* RhCuAgZn in F-43m, no. 216: r2SCAN computed E_gap 0.00 eV
* SrHfZr2N4 in R3m, no. 160: r2SCAN visible light transmission (VLT) through a 10 nm film 85 %, spectral extent of optical hyperbolicity 0.21 eV, interband ε2 averaged over 800–2500 nm 13